* MgCd4ZnSe6 (space group Cm), neutral Se vacancy (site 5 of 6), 36-atom cell, from the pure elements: r2SCAN ΔE<sub>f</sub> 2.76 eV